Pb₄Hf₂ZrSnO₁₂ in Amm2; PBE (remark: doubtful: it includes the strain energy of another functional's geometry); energy of mixing ΔE_mix (reference states: Pb₂HfZrO₆ and Pb₂HfSnO₆, both in space group Pmm2) -6.970 meV atom⁻¹